Pb (111) coating on TiO2 (110) (rutile structure) | r2SCAN+rVV10 | interfacial distance: 2.31 Å